1. Ni4AuCuSn2 (space group R-3m): PW91 N(E) within ~0.2 eV of E_F 0.558 states/eV per atom
2. tetragonal Ca₄NSbBr₂ (space group I-4m2): optB86b-vdW calculated lowest direct band-gap energy E_dir 1.479 eV
3. AlMo (space group Cmmm): DFT (LDA) N(E) within ~0.2 eV of E_F 0.586 states/eV per atom
4. monoclinic La₂PtAuAl₆ (space group Cm), at 4 GPa: DFT-PBE (remark: doubtful) N(E) within ~0.2 eV of E_F 0.369 states/eV per atom
5. L12 PdCu3 (space group Pm-3m): DFT-PBE (remark: without LO-TO splitting) ω_max(Γ) 241 cm⁻¹
6. rhombohedral HfTiO₂ (space group R-3m), at 10 GPa: DFT-PBEsol N(E) within ~0.2 eV of E_F 0.583 states/eV per atom, ⟨v_F⟩ 4.294 10⁵ m/s
7. hexagonal Li₆CSe (space group P-6m2), at 12 GPa: DFT-PBEsol a-axis lattice constant 3.789 Å, crystallographic density D_x 2.616 g cm⁻³, avg. NN distance r_NN 2.052 Å, smallest first-neighbour distance of lithium 1.955 Å, largest Li–ligand distance in the first coordination shell 2.396 Å, ΔV/V_0 -19.02 %
8. hexagonal TaP (space group P-6m2): rSCAN N(E) within ~0.2 eV of E_F 0.141 states/eV per atom
9. tetragonal Na₄ZnTe₂Cl₂ (space group I4/mmm): SevenNet-l3i5 (machine-learned potential) (remark: without LO-TO splitting) ω_max(Γ) 250 cm⁻¹
10. rhombohedral Zn₇S₄Se₃ (space group R3m), -0.75% biaxial strain in the (0001) plane: DFT-PBEsol a-axis lattice constant 3.841 Å, unit-cell edge length c 66.92 Å, crystallographic density D_x 4.794 g cm⁻³, avg. NN distance r_NN 2.345 Å, smallest first-neighbour distance of selenium 2.397 Å, largest Se–ligand distance in the first coordination shell 2.442 Å
11. tetragonal Si₅C₃Ge₂ (space group I-4m2), at 3 GPa: DFT-PBE a-axis lattice constant 3.342 Å, unit-cell edge length c 24.78 Å, crystallographic density D_x 3.861 g cm⁻³, avg. NN distance r_NN 2.048 Å
12. trigonal Fe₃Co₁₀Pd (space group P3m1): DFT-PBEsol N(E) within ~0.4 eV of E_F 1.192 states/eV per atom, spin polarization near E_F -36.21 %, largest single-site spin moment (m_max) 2.279 μ_B
13. HfMoCo2Si2 (space group Pmc21): WC N(E) within ~0.4 eV of E_F 0.588 states/eV per atom
14. rhombohedral GaP (space group R-3m), -0.5% biaxial strain in the (11-20) plane: hybrid DFT (HSE06) calculated E_gap 1.45 eV [expt.: unstrained GaP (phase not stated): band gap 2.26 eV (indirect, approximate)]
15. Sb₄Se₃Te₃, 2D sheet, +0.75% uniaxial strain along a shortest lattice vector: HSE06@PBE electron affinity 4.51 eV
16. Hg4S3Te (space group I-42m), +2.4% biaxial strain in the (001) plane: DFT (r2SCAN) V/N 28.6 Å³ per atom